Task: estimate the r2SCAN result for a free-standing (101) slab, 0.75 nm thick, of tetragonal ditungsten nitride (W2N) (I41/amd) (12 atomic layers thick, W termination on both surfaces, each cut 0.94 Å above the underlying N/W plane) (remark: magnetic here, unlike the bulk, perhaps spuriously).
Answer: relaxed interlayer distance between layers 1 and 2 from the top 0.724 Å, signed vertical separation of layers 2 and 3 from the top after relaxation (negative: layers swapped) -0.028 Å and relaxed interlayer distance between layers 3 and 4 from the top 1.001 Å

Task: estimate the r2SCAN result for a free-standing (112) slab, 1.09 nm thick, of tetragonal niobium monophosphide (NbP) (I41md) (asymmetric slab of 10 atomic layers, ordered Cl adlayer (3.4 atoms/nm²) on the Nb-terminated top surface) (remark: magnetic here, unlike the bulk, perhaps spuriously).
Answer: relaxed interlayer distance between layers 1 and 2 from the top 0.195 Å, relaxed interlayer distance between layers 2 and 3 from the top 1.876 Å and relaxed interlayer distance between layers 3 and 4 from the top 0.395 Å

Task: estimate the r2SCAN result for a free-standing (001) slab, 1.91 nm thick, of orthorhombic rhodium monosilicide (RhSi) (Pnma) (atomic layers: 24, termination: Si on Rh (both surfaces), as-cut outer layer spacing: 0.93 Å).
Answer: relaxed interlayer distance between layers 1 and 2 from the top 0.797 Å, relaxed interlayer distance between layers 2 and 3 from the top 0.521 Å and relaxed interlayer distance between layers 3 and 4 from the top 0.967 Å

Q: What does r2SCAN give for a free-standing (001) slab, 1.23 nm thick, of orthorhombic palladium monosilicide (PdSi) (Pnma) (atomic layers: 16, termination: Si on Pd (both surfaces), as-cut outer layer spacing: 0.73 Å)?
A: The relaxed interlayer distance between layers 1 and 2 from the top is 0.697 Å, the relaxed interlayer distance between layers 2 and 3 from the top is 0.639 Å and the relaxed interlayer distance between layers 3 and 4 from the top is 0.659 Å.